First-principles data

Task: estimate the r²SCAN result for Pt diffusion along the Σ5 (210)[001] symmetric tilt grain boundary in fcc Rh (remark: this method missed its lab check).
Answer: energy of substitutional Pt above the most favourable Pt configuration there 0.00 eV, relative energy of the substitutional Pt–vacancy pair on Rh sites, referenced to the most stable Pt state there 1.14 eV and energy penalty for Pt as an interstitial or interstitialcy relative to its most stable state there 1.24 eV